At the r2SCAN+rVV10 level, a film of orthorhombic NiGe (011) on rhombohedral SbI3 (0001) (remark: this method failed a lab check: work of separation) shows a work of separation of 0.31 J/m2.
According to r2SCAN+rVV10, a film of bcc Nb (110) on rhombohedral Sb2Te3 (0001) (remark: this method failed a lab check: work of separation) has a work of separation of 2.40 J/m2.
According to r2SCAN+rVV10, a film of cubic MgTe2 (110) on tetragonal AlInAs2 (100) [zincblende (110)] has a work of separation of 0.80 J/m2, a smallest cross-interface atomic separation of 2.59 angstrom and an interface dipole (ID) of -0.26 eV.
At the r2SCAN+rVV10 level, a film of hexagonal AlN (10-10) on hexagonal BeO (10-10) shows a work of separation of 1.23 J/m2, a smallest cross-interface atomic separation of 1.69 angstrom and an interface dipole (ID) of 0.26 eV.
At the r2SCAN+rVV10 level, I4/mmm Mn2Au(001) on R-3m AgInO2(01-12) (remark: this method failed a lab check: work of separation) shows a work of separation of 2.47 J/m2.
According to r2SCAN+rVV10, Rh (111) deposited on Ti-terminated 211 MAX-structured Ti2SC (0001) (remark: this method failed its lab check) has a work of separation of 5.69 J/m2, a work of adhesion (limited to the metal's work of cohesion) of 5.34 J/m2 and a Young's contact angle of 0 degrees.
According to r2SCAN+rVV10, a film of rock-salt HoAs (100) on β-W (100) has a work of separation of 2.58 J/m2, a smallest cross-interface atomic separation of 2.52 angstrom and a contact potential difference (CPD) of -1.13 eV.
At the r2SCAN+rVV10 level, a film of hexagonal AuSn (10-10) on tetragonal BaTiO3 (100) (remark: this method failed a lab check: work of separation) shows a work of separation of 0.77 J/m2.
At the r2SCAN+rVV10 level, a film of B20 PdGa (100) on cubic PbS (100) (remark: this method failed a lab check: work of separation) shows a work of separation of 0.92 J/m2.
At the r2SCAN+rVV10 level, a film of tetragonal HfO2 (101) on rhombohedral B6As (01-12) shows a work of separation of 2.19 J/m2, a smallest cross-interface atomic separation of 1.44 angstrom and an interface dipole (ID) of -0.91 eV.
According to r2SCAN+rVV10, a film of rock-salt TbTe (100) on cubic AgCl (100) (remark: this method failed a lab check: work of separation) has a work of separation of 1.06 J/m2.
At the r2SCAN+rVV10 level, Y (0001) deposited on rock salt-structured ScN (001) (remark: this method failed its lab check) shows a work of separation of 1.76 J/m2, a work of adhesion (limited to the metal's work of cohesion) of 1.76 J/m2 and a Young's contact angle of 63 degrees.